Within DFT (r2SCAN), Al72La23Ba [P-6m2] (spin-unpolarized) is found to have a formation energy of -0.5 eV per atom.